Simulation summary

r²SCAN gives cubic AgInCr$_4$Se$_8$ in F$\bar{4}$3m an energy above the convex hull of 0.0 meV/atom, a cohesive energy per atom of 3.60 eV per atom and a crystal density of 5.63 g/cm3.